Q: What does HSE06 (relaxed in HSE06) give for the O-site F dopant in a-InGaZnO₄ (3 K/ps quench) (replacing O that had bonds to Ga (1.88 Å), Zn (2.02 and 2.10 Å) and In (2.29 Å), n-type limit (EF at CBM), ½F₂ and ½O₂ reservoirs) (remark: a learned potential made the glass; not checked against measurements; one site in one model; the ion has left its site, so it's more like an interstitial near a neutral vacancy)?
A: The formation energy (charge -1) is 0.58 eV.

Task: estimate the rev-vdW-DF2 result for Ti(CH3CH(CH3)O)2N adsorbed on N/Ti-terminated TiN(100) (remark: this method missed its lab check).
Answer: formation energy (against Ti(s), CH4(g), H2O(g), NH3(g) and H2(g)) 0.09 eV

Task: estimate the r2SCAN result for fluorine incorporated in place of oxygen in an amorphous In-Zn-O network (In-to-Zn ratio of 1 to 1) (on a threefold O site with Zn (1.87, 1.95 Å) and In (2.03 Å) neighbors in the defect-free host, Fermi energy at the conduction band edge, with respect to ½F₂ and ½O₂) (remark: a learned potential made the glass; not checked against measurements; one site in one model).
Answer: formation energy (charge +1) -1.50 eV

Q: What does r2SCAN give for an O vacancy near the interface of amorphous ZrO2 on amorphous Al2O3 (2.0 Å into the amorphous Al2O3 from interface 2, at a site bonded to 3 Al + 1 Zr, Fermi level at the VBM of amorphous ZrO2, against O2 molecules) (remark: one site in one model; includes a wider rearrangement of the stack; not converged with the cell's size; a lower structure may be missing; not checked against measurements)?
A: The formation energy (charge +2) is -0.14 eV.

Task: estimate the r2SCAN+rVV10//rev-vdW-DF2 result for N(CH₃)₂ adspecies on the Si termination of Mo₅Si₃(110) (remark: the same calculation in rev-vdW-DF2 missed its lab check).
Answer: formation energy (against CH4(g), NH3(g) and H2(g)) 0.76 eV

Task: estimate the r2SCAN result for interstitial F in amorphous In-Ga-Zn oxide (In:Ga:Zn = 5:1:6) (at a site where it rests at charge -1 as a fluoride ion, with F bonded to In at 2.09 Å, Zn at 2.09 Å, Fermi level at the conduction band minimum, against ½F2) (remark: a learned potential made the glass; not checked against measurements; one site in one model).
Answer: formation energy (charge -1) -2.97 eV

Q: What does r2SCAN+rVV10//rev-vdW-DF2 give for Al(Me-amd) adsorbed on Al/Rh-terminated RhAl(110) (Me-amd: N,N'-dimethylacetamidinate) (remark: the same calculation in rev-vdW-DF2 missed its lab check)?
A: The formation energy (against Al(s), CH4(g), NH3(g) and H2(g)) is 2.03 eV.

Q: What does rev-vdW-DF2 give for COH on tetragonal WSi₂(112) with Si termination (remark: this method missed its lab check)?
A: The formation energy (against CH4(g), H2O(g) and H2(g)) is 1.87 eV.

Q: What does r2SCAN+rVV10//rev-vdW-DF2 give for Rh(acac)2 adsorbed on Si-terminated MnP-type RhSi(011) (axes b < a < c) (acac: acetylacetonate) (remark: the same calculation in rev-vdW-DF2 missed its lab check)?
A: The formation energy (against Rh(s), CH4(g), H2O(g) and H2(g)) is 9.04 eV.

Task: estimate the HSE06 (relaxed in HSE06) result for an O₂ molecule at an interstitial site in amorphous InGaZnO with an In:Ga:Zn ratio of 3:2:1 (vs. gas-phase O₂, Fermi level set to the CB edge, site by a void, relaxed structure for q = 0: triplet O₂, zero metal coordination on each O) (remark: a learned potential made the glass; not checked against measurements, and a related check on crystals missed; without dispersion; one site in one model; includes a lasting rearrangement of the glass).
Answer: formation energy (charge -2) 0.32 eV

Q: What does RPBE on r2SCAN geometries give for amorphous Ni₆₀Nb₄₀ with an Ni vacancy (average over sites) (remark: not checked against measurements; a learned potential made the glass; only 2 sites gave a value; sites were chosen for an easy hop of the host's atom)?
A: The formation energy (against bulk Ni) is 1.65 eV.

Q: What does optB88-vdW//rev-vdW-DF2 give for SiHOC(CH₃)(CHC(CH₃)(O)) on NiSi(111) terminated by both Ni and Si (remark: the same calculation in rev-vdW-DF2 missed its lab check)?
A: The formation energy (against CH4(g), H2O(g), SiH4(g) and H2(g)) is 2.54 eV.